First-principles data

PBEsol run on InGaAlP3 (space group Cm) finished: lowest zone-center optical phonon frequency (negative if imaginary) = 79.92 cm⁻¹
PBEsol run on IrCoCdSi (space group P4mm) finished: lowest zone-center optical phonon frequency (negative if imaginary) = 86.97 cm⁻¹
LDA run on BeAgGaS3 (space group P-1) finished: lowest zone-center optical phonon frequency (negative if imaginary) = 41.18 cm⁻¹
PBE run on GaAl4P3As2 (space group Imm2) finished: lowest zone-center optical phonon frequency (negative if imaginary) = 81.89 cm⁻¹
PET-OMat-S (machine-learned potential) run on Mn2NiZn (space group P4/mmm) finished: lowest zone-center optical phonon frequency (negative if imaginary) = 152.3 cm⁻¹
PET-MAD-S 1.6 (machine-learned potential) run on PbCdSnTe3 (space group P3m1) finished: lowest zone-center optical phonon frequency (negative if imaginary) = 25.90 cm⁻¹
LDA run on ZrMoS4 (space group Pmmn) finished: lowest zone-center optical phonon frequency (negative if imaginary) = 20.29 cm⁻¹
CHGNet 0.3.0+D3(BJ) (machine-learned potential) run on WMoO4 (space group Cm) finished: lowest zone-center optical phonon frequency (negative if imaginary) = 80.41 cm⁻¹
PET-MAD-S 1.6 (machine-learned potential) run on ZrSiC2 (space group Pmc21) finished: lowest zone-center optical phonon frequency (negative if imaginary) = 118.3 cm⁻¹
SevenNet-0 (machine-learned potential) run on Mg2Ag (space group I4/mmm) finished: lowest zone-center optical phonon frequency (negative if imaginary) = 143.2 cm⁻¹
PET-MAD-S 1.6 (machine-learned potential) run on Pd2SnGe (space group Pmn21) finished: lowest zone-center optical phonon frequency (negative if imaginary) = 76.90 cm⁻¹
PBEsol run on Ru2HgSi (space group P4/mmm) finished: lowest zone-center optical phonon frequency (negative if imaginary) = 92.55 cm⁻¹